DFT results

| Crystal | Symmetry | System | Method | Result |
|---|---|---|---|---|
| rhombohedral AgCaSCl | R-3m | keeping the CaAgSeCl lattice | r2SCAN+D3(BJ) | calculated direct gap Eg,dir 2.260 eV |
| monoclinic RhFe5 | C2/m | - | r2SCAN | a 9.222 Å; cell length b 2.902 Å; c-axis lattice parameter 5.809 Å; D_calc 8.609 g/cc; average nearest-neighbour interatomic distance 2.497 Å; interaxial angle β in the conventional cell 108.5 ° |